DFT results

Crystal & Symmetry & System & Functional & Result \\
\hline
Ca3PdAl3Ge2 & P-62m & - & MACE-MPA-0 (machine-learned potential) & GH 40.79 GPa; E_VRH 100.9 GPa; elastic stiffness coefficient c11 104.0 GPa; elastic stiffness coefficient c12 40.18 GPa; elastic stiffness coefficient c13 39.89 GPa; elastic stiffness coefficient c33 128.5 GPa \\
In2Ga4P3As3 & P1, triclinic & - & DFT-r2SCAN & a 4.011 Å; lattice constant b 6.636 Å; lattice parameter c 10.68 Å \\
CaPdAuAg & I-4m2, tetragonal & (100) surface plane, d_slab = 4.2 Å & optB88-vdW & N(E) within ~0.2 eV of EF 0.317 states/eV per atom \\
NiTa2Se6 & C2/m & sheet, 1 layer & rVV10 & formation energy -0.5 eV per atom \\